First-principles data

Within CCSD(T)//PBE0-D3(BJ), the gas-phase reaction Te(NMe2)2 → TeH(NMe2) + MeN=CH2 (remark: not checked against measurements) is found to have an enthalpy of reaction at 298 K of 66.6 kJ/mol.

The band of the bend of OH bonded to two Al (the higher in wavenumber of 2 such; 4 modes per cell) at the reacting site before the step O-H* + Hf(OMe)4 → O-Hf(OMe)3* + MeOH on hydroxylated α-Al₂O₃(0001) (15.3 bridging OH/nm²) (A_cell = 1.4 nm²) was studied in PBEsol (remark: not checked against measurements; rough, from few k-points), where its IR band intensity per simulation cell (sum over both field directions parallel to the surface) equals 450 km/mol.

Within RPBE//rev-vdW-DF2, adsorbed SiHBr₃ on the silicon-terminated (210) surface of TiSi (indexed with b < c < a) (remark: the same calculation in rev-vdW-DF2 missed its lab check; some starts fell apart, so it may be short-lived) is found to have a binding energy to the surface (negative if bound) of -0.46 eV and a formation energy relative to HBr(g), SiH₄(g) and H₂(g) of -2.52 eV.

An O atom (bonded to 2 In and 1 Ga; 3.38 Å from the defect) at an O vacancy holding one H (charge +1; as H on metal; the missing O was bonded to 1 In, 1 Ga and 1 Zn; nearest metals Zn at 1.8 Å, Ga at 2.2 Å, In at 2.2 Å, Ga at 3.2 Å and Zn at 3.7 Å) in reduced-density amorphous InGaZnO₄ (ρ = 4.75 g cm⁻³) was studied in r2SCAN (remark: not checked against measurements; a learned potential made the glass; without the cell's charged background, about 0.2 eV higher per unit of positive charge; with the core hole its sign may differ), where its initial-state chemical shift of the O 1s binding energy from its mean in the defect-free film equals 0.09 eV and its O 1s binding energy shift in the initial-state approximation, relative to the same atom without the defect equals 0.25 eV.

one Hf atom on free-standing monolayer 1H-TaS2 with one Ta vacancy was studied in rev-vdW-DF2 (remark: the same calculation in r2SCAN+rVV10 missed its lab check), where its binding energy at the global-minimum site with respect to the free atom, positive if bound equals 12.58 eV, its ETS (through-sheet penetration, free atom = 0) equals -8.71 eV, its adsorption energy at the most stable site relative to bulk Hf, negative if more stable than the bulk equals -6.10 eV, its E_f of the penetration transition state (μ_Hf = bulk Hf) equals -2.22 eV, its energy relative to an adatom on the pristine sheet at its deepest site equals -5.42 eV and its transition-state energy for passing through the sheet, relative to an adatom on the pristine sheet equals -1.55 eV.

the cyclo[C(CH₂CH₃)CH₂CH₂CHCHCH] surface species on ruthenium (101̄5) was studied in detailed balance with unit sticking on optB88-vdW//rev-vdW-DF2 (remark: the same calculation in rev-vdW-DF2 missed its lab check on binding energies), where its base-10 logarithm of the desorption rate constant in s⁻¹ at 200 °C equals -14.3, its base-10 logarithm of the desorption rate constant in s⁻¹ at 300 °C equals -8.6 and its base-10 logarithm of the desorption rate constant in s⁻¹ at 400 °C equals -4.6.

Within r2SCAN molecular dynamics, one impact of a neutral 15 eV Ar atom on rearranged form of amorphous Si3N4 with NH2 and NH (incident along the normal, on a line that passes 1.12 Å from N 4.2 Å below the top and 0.41 Å from Si 5.2 Å below the top, slab at 0 K, depths below the host's highest atom, negative above it) (remark: the total energy wasn't well conserved; one trajectory, not a mean; a learned potential made the glass) is found to have a slab KE at t = 286.3 fs of 2.88 eV.

Within DD-PBE0 on HSE06 geometries, interstitial N next to interstitial N in monoclinic HfO2 (space group P21/c) (charge +1, spin 1/2, about C1 symmetry, nucleus: Hf with 7 O at 2.08 to 2.30 Å and 1 N at 2.39 Å, 3.27 Å from the atom with the most spin) (remark: this charge is never the stable one; the isotropic part lacks core polarization) is found to have a ¹⁷⁷Hf Fermi contact hyperfine interaction of -5.94 MHz and a ¹⁷⁷Hf anisotropic hyperfine parameter b (A∥ = a + 2b) of 1.47 MHz.

Within PBEsol on r2SCAN geometries, an additional molybdenum atom in the amorphous Mo₂C matrix (geometry-optimized from the largest cavities, site average) (remark: the same calculation in r2SCAN missed its lab check; a learned potential made the glass; other atoms move most in some hops; single hops understate the barrier to diffusion) is found to have an Em of the easiest single hop of 2.63 eV and an E_sol at the saddle point of the easiest hop, referenced to bulk Mo of 3.44 eV.

Within r2SCAN on r2SCAN+rVV10 geometries, a surface O atom (bonded to Si, and to Hf of the adsorbate; 0.4 Å below the adsorbate-free surface's top heavy atom) beside the adsorbed product of the step O-Hf(OiPr)3* + H2O → O-Hf(OH)(OiPr)2* + iPrOH (earlier: Hf(OiPr)4 monomer binds at O-H and loses OiPr as iPrOH) on α-cristobalite SiO2(101) with 4.9 single silanols per nm² (coverage 0.61 per nm²) (remark: the product may have lower forms) is found to have a ground-state q_Bader(O) of -1.45 e and a net Bader charge of the core-ionized oxygen atom, core-hole charge included of -0.83 e.

Within rev-vdW-DF2//r2SCAN+rVV10, the reaction PCl3 → PCl2* + Cl* (opening one of the surface's Si-Ge bonds) on Si₀.₅Ge₀.₅(100)-2×1 surface with one chlorine atom bonded to each end of every dimer (slab cell with a surface area of 1.22 nm²) (remark: r2SCAN+rVV10 missed its lab check on barriers; one random arrangement of the alloy) is found to have a barrier height measured from the adsorbed state of 1.81 eV and a ΔE‡ relative to the separated reactants of 1.53 eV.

Within ωB97X-D3(BJ), gaseous ZrCl2(NMe2)2⁺ (doublet, cation of: dichlorobis(dimethylamido)zirconium) is found to have a zero-point vibrational energy (ZPVE) of 4.501 eV.

Within HSE06, a near-interface hydrogen interstitial in HfO₂/SiO₂/strained Si₀.₅Ge₀.₅(001) (lattice-matched in plane to Si) (6.7 Å into the Si0.5Ge0.5 from interface 1, the upper (001) face of Si0.5Ge0.5 against SiO2, bonded to 1 Ge + 1 Si at charge +1, bonded to 1 Si at charge -1) (remark: one site in one model; one charge is only metastable; this method missed its lab check; includes rebonding) is found to have a total mass-weighted displacement, 0/-1 of 6.4 amu^½ Å.

Within transition-state theory on rev-vdW-DF2//r2SCAN+rVV10, (dimethylamino)trimethylsilane adsorbed on TiN(111) surface with 1 ML of NH at the lattice positions of the next N layer (0.93 nm² slab cell, gas phase at 10 Pa) (remark: not checked against measurements) is found to have a log10 of the equilibrium fractional coverage of the molecular (non-dissociated) precursor state at 250 °C, ignoring its reactions of -8.7.

YRh₂B₂C (space group I4/mmm) (structure optimized with r2SCAN) was studied in LAK, where its ballistic conductance per unit area across the (001) plane equals 0.499 ×10¹⁵ S/m², its ballistic conductance per unit area across the (100) plane equals 0.554 ×10¹⁵ S/m², its ballistic conductance per unit area across the (110) plane equals 0.576 ×10¹⁵ S/m², its ballistic conductance per unit area across the (101) plane equals 0.544 ×10¹⁵ S/m² and its ballistic conductance per unit area across the (111) plane equals 0.567 ×10¹⁵ S/m².

Within HSE06+rVV10 on r2SCAN+rVV10 geometries, a single Pd adatom on free-standing monolayer h-BN with one B monovacancy under 2% biaxial tensile strain (remark: the same calculation in r2SCAN+rVV10 missed its lab check) is found to have a binding energy at the global-minimum site with respect to the free atom, positive if bound of 5.52 eV, an ETS (through-sheet penetration, free atom = 0) of -4.15 eV, an energy relative to an adatom on the pristine sheet at its deepest site of -4.44 eV and a transition-state energy for passing through the sheet, relative to an adatom on the pristine sheet of -3.07 eV.